Relaxed structures from a DFT study of a free-standing (111) film of 6 cation layers cut from monoclinic (P21/c) HfO2; bare, doped with 1 La for Hf and 1 interstitial H per 49 Å² cell

They can include metastable forms, forms that only their symmetry keeps from distorting, and reference structures, such as a clean host or a free molecule. Many lattices were held, and may come from another functional. Learned potentials proposed many of the starting structures, and made any amorphous part.

A film (1 H, 23 Hf, 1 La and 48 O atoms), relaxed in r2SCAN+rVV10:
73
Lattice="7.2621 0 0 -3.1046 6.6914 0 0 0 31.2" pbc="T T F"
O -1.126 6.051 6.988
O -0.316 1.195 7.326
O 1.763 5.36 7.255
O 3.472 2.042 7.512
Hf 1.632 1.052 7.936
Hf 5.189 0.638 8.005
Hf -0.111 4.83 8.182
Hf 3.183 4.068 8.264
O 1.276 3.189 8.593
O 5.232 4.091 8.645
O 0.171 6.61 9.111
O 3.085 5.907 9.262
O 5.483 1.615 9.765
O 1.108 0.942 9.966
O 3.264 3.358 10.189
O -0.129 4.376 10.377
Hf 5.271 3.396 10.7
Hf 1.36 2.909 10.814
Hf 6.511 0.222 10.987
Hf -0.461 6.446 11.101
O -2.351 5.466 11.427
O 1.515 6.518 11.625
O -0.447 2.2 11.82
O 2.357 1.498 12.084
O 1.847 3.946 12.517
O 4.669 3.225 12.765
O -0.396 5.565 13.035
O 3.478 6.644 13.205
Hf -2.297 5.179 13.647
Hf 1.58 5.669 13.564
Hf 2.815 2.527 13.787
Hf 6.205 2.033 13.868
O 4.304 1.064 14.231
O 0.912 2.153 14.418
O 3.111 4.475 14.648
O -1.351 3.752 14.918
O -1.831 6.233 15.345
O 0.962 5.508 15.599
O 6.265 1.157 15.818
O 2.871 2.234 16.01
Hf 4.359 0.775 16.435
Hf 0.971 1.276 16.373
Hf -0.876 4.802 16.62
Hf 2.503 4.304 16.693
O 0.62 3.349 17.063
O 4.482 4.414 17.227
O 2.517 0.079 17.484
O 2.231 6.045 17.697
O 4.802 1.809 18.142
O 0.367 1.097 18.399
O 2.578 3.517 18.686
O -0.821 4.528 18.834
Hf 4.569 3.547 19.172
Hf 0.705 3.082 19.344
Hf 5.829 0.404 19.361
Hf -1.183 6.62 19.516
O 4.249 5.617 19.87
O 0.804 6.657 20.053
O 6.078 2.336 20.237
O 1.651 1.642 20.49
O 0.856 4.077 21.083
O 4.046 3.44 21.236
O 5.951 0.14 21.5
O -1.176 5.972 21.804
Hf 4.16 5.283 22.023
Hf 0.926 5.917 21.972
Hf 5.551 2.134 22.271
La 1.994 2.525 22.626
O 3.963 1.083 22.935
O 2.379 4.904 23.064
O -0.095 1.997 23.298
O 5.057 3.9 23.445
H -1.654 4.066 24.212

A film (1 H, 23 Hf, 1 La and 48 O atoms), relaxed in r2SCAN+rVV10:
73
Lattice="7.2621 0 0 -3.1046 6.6914 0 0 0 31.5" pbc="T T F"
O -1.139 6.051 7.007
O -0.325 1.202 7.344
O 1.754 5.362 7.271
O 3.463 2.042 7.531
Hf 5.18 0.639 8.021
Hf 1.622 1.054 7.954
Hf -0.12 4.83 8.199
Hf 3.175 4.071 8.281
O 1.269 3.191 8.611
O 5.225 4.088 8.661
O 0.164 6.609 9.128
O 3.082 5.912 9.274
O 5.469 1.612 9.785
O 1.101 0.944 9.983
O 3.255 3.368 10.208
O -0.138 4.375 10.396
Hf 5.263 3.394 10.716
Hf 1.354 2.908 10.832
Hf 6.502 0.22 11.003
Hf -0.468 6.447 11.118
O -2.358 5.467 11.444
O 1.511 6.506 11.64
O -0.453 2.195 11.836
O 2.362 1.503 12.093
O 1.829 3.938 12.544
O 4.661 3.223 12.78
O -0.407 5.584 13.058
O 3.468 6.639 13.226
Hf 1.573 5.664 13.583
Hf -2.306 5.174 13.659
Hf 2.81 2.521 13.808
Hf 6.201 2.029 13.885
O 4.305 1.062 14.251
O 0.912 2.124 14.431
O 3.108 4.464 14.668
O -1.334 3.759 14.91
O -1.866 6.216 15.375
O 0.962 5.503 15.619
O 6.258 1.204 15.856
O 2.861 2.221 16.032
Hf 0.973 1.264 16.393
Hf 4.361 0.764 16.458
Hf -0.88 4.787 16.626
Hf 2.507 4.302 16.72
O 0.622 3.345 17.079
O 4.495 4.345 17.239
O 2.521 0.04 17.493
O 2.303 6.069 17.681
O 4.698 1.758 18.206
O 0.414 1.111 18.445
O 2.556 3.558 18.727
O -0.815 4.507 18.85
Hf 4.564 3.529 19.199
Hf 0.682 3.056 19.342
Hf 5.82 0.394 19.408
Hf -1.16 6.566 19.533
O 4.239 5.641 19.848
O 0.852 6.475 20.059
O 6.088 2.309 20.178
O 1.787 1.639 20.524
O 0.811 3.895 21.21
O 4.002 3.489 21.25
O 5.933 0.095 21.608
O -1.138 5.772 21.622
Hf 4.166 5.316 22.046
Hf 0.904 5.913 22.014
Hf 2.193 2.6 22.292
La 5.916 2.341 22.552
O 3.684 1.144 22.784
O 2.356 4.674 23.015
O 0.705 1.873 23.289
O 5.067 4.42 23.726
H 4.488 4.364 24.493

A film (1 H, 23 Hf, 1 La and 48 O atoms), relaxed in r2SCAN+rVV10:
73
Lattice="7.2621 0 0 -3.1046 6.6914 0 0 0 31.2" pbc="T T F"
O -1.156 6.076 6.983
O 1.735 5.385 7.247
O -0.344 1.223 7.319
O 3.443 2.067 7.506
Hf 1.603 1.079 7.931
Hf 5.161 0.663 7.996
Hf -0.14 4.855 8.175
Hf 3.155 4.094 8.256
O 1.249 3.215 8.587
O 5.205 4.114 8.636
O 0.144 6.634 9.104
O 3.059 5.934 9.252
O 5.454 1.638 9.758
O 1.082 0.969 9.96
O 3.236 3.388 10.183
O -0.157 4.401 10.371
Hf 5.244 3.419 10.69
Hf 1.334 2.935 10.811
Hf 6.481 0.245 10.979
Hf -0.487 6.472 11.094
O -2.379 5.491 11.418
O 1.488 6.542 11.62
O -0.474 2.222 11.812
O 2.336 1.526 12.073
O 1.814 3.97 12.519
O 4.641 3.246 12.753
O -0.426 5.599 13.032
O 3.449 6.665 13.201
Hf -2.327 5.197 13.629
Hf 1.55 5.696 13.568
Hf 2.791 2.547 13.782
Hf 6.177 2.052 13.859
O 4.283 1.093 14.232
O 0.89 2.156 14.406
O 3.09 4.493 14.641
O -1.37 3.777 14.898
O -1.878 6.241 15.338
O 0.944 5.541 15.6
O 6.241 1.202 15.821
O 2.844 2.255 16.008
Hf 0.952 1.283 16.354
Hf 4.345 0.815 16.462
Hf -0.914 4.816 16.605
Hf 2.499 4.335 16.684
O 0.599 3.374 17.041
O 4.462 4.422 17.242
O 2.488 0.078 17.467
O 2.24 6.085 17.68
O 4.77 1.847 18.187
O 0.353 1.134 18.396
O 2.548 3.525 18.663
O -0.852 4.513 18.831
Hf 0.656 3.067 19.228
Hf 4.504 3.61 19.258
Hf 5.792 0.394 19.384
Hf -1.215 6.582 19.506
O 4.185 5.668 19.827
O 0.8 6.561 19.979
O 6.065 2.357 20.275
O 1.717 1.664 20.468
O 1.019 4.026 20.979
O 4.001 3.422 21.377
O 5.755 0.172 21.616
O -1.078 5.812 21.557
Hf 0.87 5.851 21.93
Hf 5.464 2.141 22.238
Hf 1.972 2.649 22.233
La 4.251 5.519 22.608
O 3.639 1.227 22.766
O 0.229 1.873 22.9
O 2.03 4.574 23.163
O 5.491 3.647 23.7
H -0.962 3.568 24.217

A film (1 H, 23 Hf, 1 La and 48 O atoms), relaxed in r2SCAN+rVV10:
73
Lattice="7.2621 0 0 -3.1046 6.6914 0 0 0 30.6" pbc="T T F"
O -1.065 6.183 7.01
O -0.255 1.325 7.346
O 1.824 5.492 7.276
O 3.533 2.173 7.533
Hf 5.25 0.769 8.025
Hf 1.693 1.184 7.958
Hf -0.051 4.962 8.204
Hf 3.244 4.199 8.285
O 1.337 3.321 8.614
O 5.292 4.225 8.665
O 3.336 0.051 9.134
O 3.142 6.038 9.285
O 5.55 1.749 9.784
O 1.168 1.075 9.988
O 3.325 3.485 10.209
O -0.069 4.507 10.398
Hf 5.332 3.526 10.723
Hf 1.421 3.041 10.837
Hf 6.57 0.358 11.006
Hf -0.401 6.578 11.124
O -2.294 5.598 11.446
O 1.573 6.659 11.646
O -0.385 2.334 11.85
O 2.41 1.627 12.112
O 1.915 4.082 12.534
O 4.727 3.346 12.781
O -0.333 5.682 13.054
O 6.638 0.09 13.219
Hf 1.641 5.805 13.583
Hf -2.248 5.31 13.654
Hf 2.879 2.668 13.808
Hf -0.987 2.152 13.901
O 4.369 1.202 14.267
O 0.975 2.294 14.452
O 3.167 4.618 14.662
O -1.321 3.871 14.94
O -1.791 6.383 15.318
O 1.062 5.661 15.629
O 6.341 1.254 15.888
O 2.958 2.42 16.032
Hf 1.061 1.422 16.417
Hf 4.401 0.933 16.469
Hf -0.829 4.971 16.592
Hf 2.546 4.465 16.717
O 0.694 3.496 17.043
O 4.492 4.665 17.264
O 2.6 0.226 17.372
O 2.136 6.165 17.895
O 4.823 1.94 18.211
O 0.526 1.334 18.486
O 2.645 3.598 18.696
O -0.783 4.599 18.689
Hf 4.645 3.723 19.159
Hf 0.723 3.281 19.333
Hf 6.071 0.591 19.369
La 2.571 0.059 19.784
O 4.282 5.807 20.172
O -1.052 2.55 20.282
O 4.649 0.622 20.787
O 0.654 4.694 20.799
O 1.732 2.114 20.864
H 2.966 3.053 21.015
O 3.881 3.444 21.124
Hf 4.193 5.389 22.214
Hf 5.289 2.031 22.254
O -1.088 6.326 22.366
O -0.298 0.81 22.587
Hf 0.45 4.889 22.712
Hf 1.672 1.645 22.778
O -1.667 3.977 22.851
O 2.393 5.279 22.985
O 3.638 1.662 23.258
O 0.761 3.163 23.59

A film (1 H, 23 Hf, 1 La and 48 O atoms), relaxed in r2SCAN+rVV10:
73
Lattice="7.2621 0 0 -3.1046 6.6914 0 0 0 30.5" pbc="T T F"
O -1.197 6.021 7.008
O -0.386 1.164 7.344
O 1.693 5.329 7.274
O 3.401 2.011 7.532
Hf 5.119 0.606 8.023
Hf 1.561 1.022 7.957
Hf -0.182 4.799 8.202
Hf 3.112 4.037 8.283
O 1.205 3.159 8.613
O 5.162 4.06 8.663
O 0.101 6.579 9.131
O 3.014 5.878 9.28
O 5.415 1.584 9.783
O 1.038 0.912 9.987
O 3.194 3.329 10.209
O -0.2 4.345 10.397
Hf 5.201 3.362 10.718
Hf 1.29 2.878 10.836
Hf 6.438 0.193 11.005
Hf -0.531 6.416 11.122
O -2.424 5.435 11.444
O 1.444 6.49 11.644
O -0.515 2.168 11.845
O 2.292 1.47 12.101
O 1.773 3.914 12.54
O 4.599 3.18 12.777
O -0.467 5.54 13.058
O 3.401 6.614 13.224
Hf -2.376 5.14 13.649
Hf 1.51 5.641 13.588
Hf 2.753 2.499 13.805
Hf 6.139 1.989 13.896
O 4.24 1.04 14.27
O 0.854 2.099 14.439
O 3.047 4.44 14.656
O -1.421 3.715 14.922
O -1.964 6.183 15.34
O 0.938 5.497 15.625
O 6.199 1.151 15.895
O 2.824 2.242 16.047
Hf 0.934 1.236 16.383
Hf 4.281 0.762 16.49
Hf -0.973 4.762 16.62
Hf 2.443 4.306 16.709
O 0.587 3.333 17.057
O 4.389 4.432 17.292
O 2.467 0.015 17.355
O 2.109 6.038 17.805
O 4.618 1.735 18.322
O 0.361 1.153 18.442
O 2.501 3.576 18.726
O -0.937 4.339 18.773
Hf 0.63 3.055 19.297
Hf 4.464 3.512 19.287
Hf 5.932 0.368 19.39
La -0.882 6.574 19.746
O 4.13 5.637 20.211
O 6.177 2.221 20.4
O 1.764 1.959 20.639
O 4.404 0.104 20.667
O 0.548 4.382 21.018
O 4.054 3.313 21.319
H 0.265 3.73 21.709
O -1.094 6.156 22.214
Hf 4.304 5.218 22.366
Hf 5.657 2.2 22.487
Hf 2.272 2.489 22.466
Hf 1.033 6.01 22.463
O 6.108 0.148 22.713
O 0.347 2.466 22.936
O 2.33 4.457 22.999
O 3.798 1.287 23.158
O 5.202 3.866 23.492

A film (1 H, 23 Hf, 1 La and 48 O atoms), relaxed in r2SCAN+rVV10:
73
Lattice="7.2621 0 0 -3.1046 6.6914 0 0 0 30.5" pbc="T T F"
O -1.19 6.009 6.996
O -0.38 1.149 7.333
O 1.699 5.316 7.261
O 3.408 1.998 7.519
Hf 1.567 1.01 7.945
Hf 5.124 0.593 8.01
Hf -0.176 4.787 8.19
Hf 3.118 4.024 8.271
O 1.211 3.146 8.601
O 5.167 4.048 8.65
O 0.106 6.567 9.12
O 3.016 5.862 9.271
O 5.423 1.572 9.769
O 1.043 0.9 9.975
O 3.201 3.311 10.195
O -0.193 4.333 10.383
Hf 5.208 3.351 10.704
Hf 1.297 2.866 10.825
Hf 6.444 0.181 10.992
Hf -0.524 6.404 11.111
O -2.419 5.422 11.43
O 1.447 6.487 11.635
O -0.511 2.159 11.832
O 2.288 1.454 12.096
O 1.789 3.909 12.522
O 4.603 3.168 12.765
O -0.458 5.508 13.041
O 3.408 6.606 13.207
Hf -2.373 5.13 13.634
Hf 1.515 5.632 13.578
Hf 2.758 2.494 13.793
Hf 6.141 1.978 13.88
O 4.24 1.028 14.255
O 0.851 2.11 14.426
O 3.051 4.44 14.646
O -1.441 3.695 14.928
O -1.932 6.186 15.304
O 0.943 5.488 15.618
O 6.209 1.098 15.864
O 2.83 2.247 16.023
Hf 0.935 1.232 16.36
Hf 4.283 0.764 16.473
Hf -0.972 4.768 16.603
Hf 2.447 4.306 16.704
O 0.572 3.326 17.039
O 2.468 0.032 17.327
O 4.38 4.5 17.291
O 2.044 6.017 17.851
O 4.688 1.785 18.246
O 0.347 1.131 18.412
O 2.522 3.47 18.67
O -0.935 4.364 18.769
Hf 0.607 3.038 19.252
Hf 4.472 3.534 19.274
Hf 5.904 0.42 19.377
La -0.875 6.603 19.708
O 4.044 5.637 20.172
O 6.182 2.318 20.383
H 1.915 4.664 20.47
O 4.371 0.342 20.686
O 1.672 1.926 20.656
O 0.986 4.541 20.729
O 3.998 3.348 21.287
O -1.047 5.932 22.071
Hf 4.269 5.19 22.354
Hf 1.008 6.058 22.434
Hf 5.655 2.216 22.469
Hf 2.172 2.545 22.468
O 6.102 0.163 22.664
O 0.31 2.409 23.026
O 2.281 4.502 23.008
O 3.705 1.29 23.132
O 5.113 3.838 23.504

A film (1 H, 23 Hf, 1 La and 48 O atoms), relaxed in r2SCAN+rVV10:
73
Lattice="7.2621 0 0 -3.1046 6.6914 0 0 0 30.4" pbc="T T F"
O -1.173 6.009 6.975
O 1.717 5.303 7.218
O -0.357 1.163 7.303
O 3.419 2.002 7.464
Hf 5.135 0.597 7.949
Hf 1.588 1.013 7.919
Hf 3.134 4.011 8.228
Hf -0.142 4.796 8.164
O 1.238 3.149 8.578
O 5.203 4.023 8.609
O 0.141 6.571 9.09
O 3.064 5.86 9.202
O 5.353 1.531 9.709
O 1.119 0.91 9.954
O 3.226 3.326 10.172
O -0.138 4.373 10.359
Hf 5.248 3.357 10.626
Hf 1.331 2.883 10.82
Hf 6.458 0.161 10.919
Hf -0.486 6.428 11.097
O -2.346 5.433 11.365
O -0.498 2.15 11.582
O 1.474 6.499 11.664
O 2.246 1.447 12.189
O 1.737 3.881 12.582
O 4.564 3.27 12.716
O -0.436 5.506 13.073
O 3.45 6.475 13.122
Hf -2.359 5.103 13.593
Hf 1.555 5.632 13.619
La -0.887 2.053 13.888
Hf 2.865 2.528 13.851
O 4.165 0.961 14.384
O 3.114 4.496 14.709
O 1.125 2.364 14.799
H -0.805 6.638 14.809
O -1.496 3.912 15.111
O -1.641 6.431 15.269
O 0.988 5.495 15.738
O 6.393 0.995 16.08
O 3.037 2.313 16.286
Hf 4.443 0.791 16.618
Hf 1.043 1.387 16.637
Hf 2.559 4.345 16.801
Hf -0.831 4.822 16.761
O 0.616 3.379 17.25
O 4.494 4.627 17.389
O 2.504 0.099 17.598
O 2.165 6.038 17.943
O 4.916 1.871 18.307
O 0.416 1.159 18.648
O 2.605 3.497 18.77
O -0.803 4.579 18.997
Hf 4.563 3.607 19.308
Hf 0.711 3.147 19.468
Hf 5.839 0.436 19.59
Hf -1.17 6.648 19.726
O 4.23 5.669 20.048
O 3.934 0.033 20.243
O 6.102 2.419 20.458
O 1.735 1.746 20.678
O 1.038 4.16 21.168
O 3.935 3.439 21.3
O 5.932 0.171 21.824
O -1.126 5.959 21.771
Hf 4.215 5.218 22.234
Hf 0.924 5.997 22.166
Hf 2.035 2.721 22.431
Hf 5.589 2.307 22.479
O 3.741 1.323 22.921
O 0.27 2.17 23.099
O 2.35 4.697 23.174
O 5.236 4 23.425

A film (1 H, 23 Hf, 1 La and 48 O atoms), relaxed in r2SCAN+rVV10:
73
Lattice="7.2621 0 0 -3.1046 6.6914 0 0 0 30.4" pbc="T T F"
O -1.182 5.997 6.98
O 1.71 5.295 7.223
O -0.367 1.163 7.311
O 3.414 1.992 7.467
Hf 1.577 1.004 7.923
Hf 5.123 0.596 7.957
Hf 3.131 4 8.231
Hf -0.149 4.782 8.167
O 1.238 3.141 8.584
O 5.197 4.019 8.627
O 0.134 6.555 9.095
O 3.062 5.852 9.196
O 5.329 1.525 9.719
O 1.121 0.9 9.954
O 3.225 3.321 10.182
O -0.14 4.357 10.364
Hf 5.237 3.365 10.657
Hf 1.334 2.872 10.823
Hf 6.446 0.144 10.908
Hf -0.491 6.397 11.096
O -2.349 5.442 11.375
O -0.503 2.136 11.556
O 1.466 6.467 11.67
O 2.233 1.407 12.204
O 1.758 3.852 12.585
O 4.596 3.31 12.778
O -0.429 5.396 13.093
O 3.446 6.477 13.116
Hf 1.538 5.616 13.634
Hf -2.344 5.213 13.688
La -0.837 2.028 13.828
Hf 2.892 2.489 13.841
O 4.245 0.957 14.347
O 3.114 4.49 14.729
O 1.137 2.37 14.802
O -1.602 3.787 15.237
O -1.767 6.304 15.418
H 4.866 3.506 15.726
O 0.969 5.474 15.74
O 6.361 1.087 16.071
O 3.097 2.309 16.23
Hf 4.455 0.767 16.584
Hf 1.052 1.297 16.565
Hf 2.51 4.312 16.812
Hf -0.811 4.932 16.855
O 0.606 3.384 17.25
O 4.501 4.52 17.386
O 2.556 0.134 17.655
O 2.203 6.019 17.915
O 4.898 1.834 18.309
O 0.419 1.129 18.624
O 2.598 3.468 18.772
O -0.804 4.591 19.002
Hf 4.559 3.57 19.301
Hf 0.701 3.118 19.445
Hf 5.843 0.419 19.579
Hf -1.175 6.65 19.753
O 4.23 5.646 20.045
O 3.939 0.011 20.239
O 6.104 2.402 20.444
O 1.724 1.74 20.678
O 1.032 4.144 21.156
O 3.933 3.418 21.299
O 5.935 0.157 21.819
O -1.129 5.955 21.781
Hf 4.213 5.201 22.228
Hf 0.928 5.978 22.16
Hf 2.026 2.715 22.429
Hf 5.582 2.291 22.473
O 3.741 1.306 22.916
O 0.264 2.161 23.097
O 2.347 4.684 23.169
O 5.233 3.984 23.42

A film (1 H, 23 Hf, 1 La and 48 O atoms), relaxed in r2SCAN+rVV10:
73
Lattice="7.2621 0 0 -3.1046 6.6914 0 0 0 30.4" pbc="T T F"
O -1.134 6.05 6.978
O 1.749 5.348 7.237
O -0.324 1.172 7.307
O 3.461 2.036 7.486
Hf 1.621 1.049 7.93
Hf 5.177 0.631 7.982
Hf 3.16 4.05 8.243
Hf -0.118 4.833 8.171
O 1.259 3.181 8.576
O 5.215 4.09 8.629
O 0.16 6.615 9.104
O 3.058 5.883 9.254
O 5.492 1.613 9.723
O 1.101 0.944 9.96
O 3.252 3.304 10.164
O -0.133 4.386 10.348
Hf 5.259 3.404 10.653
Hf 1.34 2.921 10.822
Hf 6.513 0.216 10.956
Hf -0.461 6.451 11.107
O -2.356 5.455 11.41
O 1.508 6.575 11.622
O -0.504 2.224 11.783
O 2.221 1.474 12.147
O 1.906 3.995 12.471
O 4.603 3.22 12.753
O -0.367 5.458 12.979
O 3.498 6.674 13.178
Hf 1.584 5.696 13.582
Hf -2.275 5.179 13.656
Hf 6.004 1.984 13.768
Hf 2.829 2.566 13.78
O 4.148 1.02 14.077
O 0.783 2.443 14.351
H 0.447 3.288 14.715
O 3.116 4.519 14.656
O -1.346 3.695 14.928
O -1.675 6.168 15.264
O 6.008 1.069 15.618
O 0.988 5.506 15.647
O 2.933 2.304 15.988
Hf 4.276 0.782 16.567
La 0.76 1.195 16.574
Hf -0.881 4.815 16.69
Hf 2.531 4.348 16.767
O 0.616 3.503 17.226
O 4.506 4.465 17.317
O -0.506 6.659 17.665
O 2.381 6.128 17.773
O 4.87 1.818 18.245
O 2.582 3.514 18.729
O 0.409 1.134 18.838
O -0.85 4.506 19.032
Hf 4.557 3.547 19.306
Hf 0.718 3.126 19.478
Hf 5.838 0.389 19.586
Hf -1.167 6.587 19.758
O 4.212 5.597 20.038
O 0.853 6.588 20.217
O 6.051 2.351 20.448
O 1.856 1.738 20.668
O 0.992 4.081 21.211
O 3.933 3.396 21.309
O 5.935 0.112 21.822
O -1.129 5.937 21.786
Hf 4.219 5.164 22.239
Hf 0.939 5.937 22.174
Hf 2.048 2.655 22.439
Hf 5.597 2.25 22.481
O 3.763 1.261 22.929
O 0.279 2.08 23.09
O 2.358 4.646 23.178
O 5.257 3.949 23.422
